Simulation summary

When an O vacancy (charge +1) in amorphous InGaZnO4 is calculated with r2SCAN (remark: not checked against measurements; a learned potential made the glass; such forms are almost never the stable ones; most sites may ionize in a larger cell; some sites ionize in HSE06), the square root of the second central moment of the full In, Ga and H EPR hyperfine pattern (mean over 53 sites) is 182.2 mT, the minimum standard deviation of the full EPR spectrum due to In, Ga and H hyperfine coupling among 53 sites is 8.9 mT, the maximum standard deviation of the full EPR spectrum due to In, Ga and H hyperfine coupling among 53 sites is 476.4 mT and the 1σ spread of ΔB_rms for the full ESR pattern from In, Ga and H hyperfine splittings (53 sites) is 138.3 mT.